{"formula": "TiSnSe4", "sg": "C2/m", "case": "-1.2% biaxial strain in the (100) plane", "xc": "rVV10", "lowest zone-center optical phonon frequency (negative if imaginary) [1/cm]": 32.16}